Simulation summary

According to HSE, F-site O in RbScHgF₆ (P312, #149) (2.78% O doping) has a lattice constant a of 5.922 Å, a lattice constant c of 5.844 Å and a change in volume per atom of 0.423 %.
At the r2SCAN+rVV10 level, Mn substituting for Hg in montroydite (HgO) (Pnma) (1 in 16) shows a lattice constant a of 6.714 Å, a lattice constant b of 5.304 Å, a lattice constant c of 3.488 Å, a mean distance from the doped site to its 2 nearest neighbours of 1.871 Å and a change in volume per atom of -3.128 %.
According to GGA-PBEsol, a neutral vanadium-on-Ir antisite in TiV₂Ir (P4₂/mmc, #131) (simulation box of 32 atoms) has a density of states within about 0.4 eV of the Fermi level of 0.908 states/eV per atom.
At the LDA level, Ti₅Ge₂Sb (I4/mcm, #140) shows a density of states within about 0.4 eV of the Fermi level of 1.053 states/eV per atom.
At the vdW-DF-cx level, Sn-site Sb (next to 4 S and 2 Se) in ZrSnS₃Se (C2/m, #12) (1/4 substitution) (remark: doubtful: it includes the strain energy of another functional's geometry) shows a substitution energy of 0.47 eV.
According to HSE, ordered NaAl₀.₇₅Ga₀.₂₅PH (Cm, #8) has a theoretical band gap of 2.93 eV.
At the PET-OMat-S (machine-learned potential) level, the (001) Fe₂Al surface (I4₁/amd, #141) (22.3 Å thick film) shows a surface energy of 1.64 J/m².
According to SOGGA, the (100) surface of MgLaPd2Zn (I-4m2) (6.0 Å film) has a density of states within about 0.2 eV of the Fermi level of 0.401 states/eV per atom.
At the HSE06+BSE level, a sheet of Mo2S2SeTe (C2/m) (1 layer) shows a binding energy of the lowest direct exciton of 0.498 eV and an energy of the lowest bright exciton of 1.529 eV.
According to GGA-PBEsol, Mn₃Fe₈Si₅ (Pm-3m, #221) has a spin polarisation near the Fermi level of 80.24 %, a shear modulus (Hill average) of 120.8 GPa, a Young's modulus (Hill average) of 314.5 GPa, an elastic constant C11 of 350.5 GPa, an elastic constant C12 of 220.9 GPa and an elastic constant C44 of 183.2 GPa.
At the r²SCAN level, P substituting for S in WMoSSe3 (Pmm2) (1 in 8) (remark: doubtful: it includes the strain energy of another functional's geometry) shows a substitution energy of 1.75 eV.
According to HSE, MoIr₅RhGa (Pmmm, #47) has an energy of formation of -0.39 eV per atom.
According to r²SCAN, Se substituting for O (site 3 of 6) in delta′-SrSiO3 (P21/c) (1 in 24) has a substitution energy of 5.24 eV.
According to r2SCAN+SOC, the (010) surface of TiMo2NbC4 (C2/m) (7.7 Å film) has a work function of 3.95 eV.
According to rVV10, Nb₃TeCl₇ (P-3m1, #164) has a mean electron mass of 5.05 electron masses.
At the HSE level, a neutral W-on-Y antisite in LiYW₂O₈ (lithium yttrium tungstate) (P2/c, #13) (vs. pure elements, 48 atoms/cell) (remark: doubtful: it includes the strain energy of another functional's geometry) shows a defect formation energy of 7.43 eV.
At the HSE level, Ga5AlN6 (Pmm2) shows a theoretical widest gap near the Fermi level of 3.316 eV and a theoretical gap between filled and empty levels of 3.316 eV.
According to r²SCAN, a neutral N vacancy (site 4 of 5) in Zr8C3N5 (Cm) (48-atom cell, from the pure elements) has a defect formation energy of 3.29 eV.
At the HSE level, a neutral missing Cu atom (site 3 of 3) in CaAg₂Cu₉ (C2/m, #12) (simulation box of 36 atoms) shows a density of states within about 0.4 eV of the Fermi level of 0.259 states/eV per atom.
At the r²SCAN level, the (110) surface of La5NS4 (I4/mmm) (11.5 Å film) shows a work function of 1.84 eV.
According to GGA-PBEsol, Sn-site Pb (site 3 of 3) in Bi₂Sn₃As₆ (Cm, #8) (1/9 substitution) has a lattice constant a of 7.128 Å, a lattice constant b of 4.115 Å, a lattice constant c of 18.67 Å, a mean distance from the doped site to its 6 nearest neighbours of 2.988 Å and a change in volume per atom of 0.577 %.
According to r²SCAN, Se substituting for P in Cs2PtP2 (C2/c) (1 in 12) (remark: doubtful: it includes the strain energy of another functional's geometry) has a substitution energy of -0.27 eV.
According to r2SCAN+D3(BJ)-ATM, the (110) BaGeAs₂ surface (I-42d, #122) (7.9 Å thick film) has an ionization potential of 4.13 eV.
According to r2SCAN+SOC, the (10-10) Y₃RhIn₂Al₃ surface (P-62m, #189) (6.2 Å thick film) has a theoretical band gap of 0.00 eV.
At the HSE12 level, MgZrPdAg (F-43m) shows a density of states within about 0.4 eV of the Fermi level of 0.541 states/eV per atom.
At the GGA-PBEsol level, a neutral missing Bi atom in Pt₂BiSb (P-6m2, #187) (vs. pure elements, 32 atoms/cell) shows a defect formation energy of 2.17 eV.
At the HSE level, Fr₂Tl₃I₅ (C2/m, #12) shows a volume of 52.8 Å³ per atom.
According to r²SCAN, the (001) MnCo₂ surface (Cmcm, #63) (3.9 Å thick film) has a density of states within about 0.2 eV of the Fermi level of 0.543 states/eV per atom, a spin polarisation near the Fermi level of -42.66 % and a largest spin moment on one atom of 3.824 μB.
At the GGA-PBEsol level, Mg substituting for Au in AcAuAsH (P3m1) (1 in 8) shows a substitution energy of -0.09 eV.
According to r²SCAN, ordered ScTiSi₀.₅Ge₀.₅ (Imma, #74) has an energy of formation of -0.77 eV per atom.
At the r²SCAN level, Nb-site Sn in Nb₂O₅ (niobium pentoxide) (P-1, #2) (1/8 substitution) shows a net spin moment of the cell of 1 μB and a largest spin moment on one atom of 0.782 μB.
According to HSE, Rb₂GeCl₃Br (Fmm2, #42) has a volume of 33.5 Å³ per atom.